At the PBEsol + non-self-consistent spin-orbit coupling on rescaled r2SCAN geometries level, a freestanding 1.81-nm-thick (111)-oriented thin film of RuAl [Pm-3m] (21 atomic layers, both faces Al-terminated, 300 K, current along [10-1]) (remark: not checked against measurements) shows a ballistic conductance normalised to width of 18.0 G₀/nm, a ballistic conductance per unit cross-sectional area of 0.775 ×10¹⁵ S/m², a conductance per unit cross section relative to bulk in the ballistic limit of 0.580 and a σ/σ_bulk (same constant τ) of 0.315.

At the r2SCAN+rVV10 level, an adatom of O on free-standing monolayer MoS2 (2H) under 2% biaxial compression shows a favoured charge state q for EF in the middle of the gap of 0.00 e.